Calculated properties

Cu2O (Pn-3m), As on O's site, with the pure elements as reservoirs by rev-vdW-DF2 with HSE06 band edges (remark: not converged with the cell's size; not checked against measurements) -> formation energy with Fermi level in mid gap 3.12 eV, most stable charge with Fermi level in mid gap 0.00 e
H/Si0.5Ge0.5(100)-(2×1) at a coverage of one H on each dimer atom, etch step (*GeH)(*Si)2SiF + HF(g) → (*Si)2SiF2 + *GeH2 (HF breaking the Si-Ge dimer bond), central Si, starting bonds to F/Si/Si/Ge = 1.62/2.35/2.36/2.46 Å, dissociation of the 2.46 Å bond, 1.22 nm² per cell by HSE06-D3(BJ)//r2SCAN+rVV10 with a ωB97M-V cluster correction (remark: r2SCAN+rVV10 missed its lab check on barriers; one random arrangement of the alloy) -> activation barrier (from the adsorbed state) 1.47 eV, transition-state energy (relative to the separated reactants) 1.13 eV, reverse barrier 2.65 eV
gas-phase dissociative ionization e⁻ + InHMeCl → InHCl⁺ + CH3 + 2 e⁻ by PBE0-D3(BJ)//ωB97X-D3(BJ) (remark: not checked against measurements) -> thermochemical threshold energy at 0 K 10.00 eV
Heusler LuPd2In (Fm-3m), r2SCAN structure by LAK -> mean Fermi velocity 8.09 ×10⁵ m/s
gaseous CH2NH, 10 Pa in 100 Pa of N2 by unimolecular rate theory on ωB97M(2)//PBE0-D3(BJ) (remark: the same calculation in ωB97M-V missed its lab check on main-group rates) -> log10 of an upper bound on the total one-step unimolecular decomposition rate in s⁻¹ (100 °C) -38.3, log10 of an upper bound on the total one-step unimolecular decomposition rate in s⁻¹ (200 °C) -27.6, log10 of an upper bound on the total one-step unimolecular decomposition rate in s⁻¹ (300 °C) -20.6, log10 of an upper bound on the total one-step unimolecular decomposition rate in s⁻¹ (400 °C) -15.7
peroxide O-O dimer (self-trapped holes, defect charge +2) in amorphous In-Zn-O (5:1 In:Zn), on atoms up to a few Å from a valence-band-edge O atom initially bound to Zn at 1.90 Å and to In at 2.09 and 2.22 Å by HSE06 hybrid DFT (remark: a learned potential made the glass; not checked against measurements, and a related check on crystals missed; a single hole may be bound too weakly; one site in one model) -> effective correlation energy U -0.92 eV
monoclinic hafnia (P21/c, monoclinic), In-vacancy pair (In_Hf–Va_O), 3-fold Hf-coordinated O site, mean distance 2.08 Å, total magnetic moment 0 μB for q = -1 and 1 μB for q = -2 by DD-r2SCAN -> mass-weighted displacement ΔQ between the charge states (-1/-2) 2.37 amu^½ Å, largest displacement of an atom between the charge states (-1/-2) 0.14 Å
tetragonal Al3Ta (tantalum trialuminide) (I4/mmm, tetragonal), (213)-oriented surface, outer planes as cut: Al/Al/Al/Ta at depths of 0.0/0.4/0.7/1.1 Å, axes: 3.8 × 3.8 × 8.6 Å by rev-vdW-DF2 (remark: not checked against measurements) -> surface energy (at mid-range chemical potentials) 1.92 J/m², surface energy (Al-poor limit) 2.02 J/m², surface energy (Al-rich limit) 1.82 J/m²
α-cristobalite SiO2(101) with 4.9 single silanols per nm², surface O atom (bonded to H and Si, and to Al of the adsorbate; donating an H bond to O; 0.1 Å below the adsorbate-free surface's top heavy atom) beside intact adsorbed Al(iBu)3, coverage 0.61 per nm² by r2SCAN+rVV10 -> bond length O-H 0.98 Å, bond length O-Si 1.66 Å, bond length O-Al (to the adsorbate) 1.97 Å, hydrogen-bond length from H to its acceptor (donated to O) 1.99 Å
4H-silicon carbide (P63mc, hexagonal), B-C pair (B_C–C_i), 4H polytype, charge 0, spin 1/2, on the quasi-cubic site of C, about Cs symmetry, nucleus: C with 1 B at 1.39 Å and 2 Si at 1.77 Å, with the most spin by HSE06 hybrid DFT (remark: this charge is never the stable one) -> isotropic ¹³C hyperfine coupling a 62.2 MHz, axial ¹³C hyperfine coupling b (A∥ = a + 2b) 44.9 MHz, net spin on the atom (in its Voronoi cell) 0.463 electrons, net s spin on the atom (in its PAW sphere) 0.017 electrons, net p spin on the atom (in its PAW sphere) 0.249 electrons
beta-gallium(III) oxide (C2/m, monoclinic), vacancy-vacancy pair (Va_O–Va_O), O sites: CN = 3 to Ga, d_avg = 1.91 Å, and CN = 4 to Ga, d_avg = 2.01 Å, M = 1 μB (q = +3), 0 μB (q = +2), metastable at q = +2 by HISS (remark: one charge is never the lowest (negative U); the pair isn't bound at some charges; such values missed their lab check) -> relaxation energy (charge +3, from the geometry of charge +2) 1.50 eV, Huang Rhys factor (charge +3, from the geometry of charge +2) 48, effective phonon energy (charge +3, along the +3/+2 configuration coordinate) 27 meV, relaxation energy (charge +2, from the geometry of charge +3) 1.55 eV, Huang Rhys factor (charge +2, from the geometry of charge +3) 60, effective phonon energy (charge +2, along the +3/+2 configuration coordinate) 22 meV
neutral As atom interacting with a neutral Se atom in vacuum, lowest state found, impact parameter b = 0, vs. E_cm by scalar-relativistic r2SCAN (remark: not checked against measurements) -> distance of closest approach (at 1 eV) 1.702 Å, distance of closest approach (at 3 eV) 1.644 Å, distance of closest approach (at 10 eV) 1.509 Å, distance of closest approach (at 30 eV) 1.314 Å, distance of closest approach (at 100 eV) 1.049 Å, distance of closest approach (at 300 eV) 0.816 Å